DFT results

| Formula | Space group | Theory | Atomic volume [Å³/atom] |
|---|---|---|---|
| Sc2Zr3TiNb2C8 | C2/m | GGA-PBEsol | 11.7 |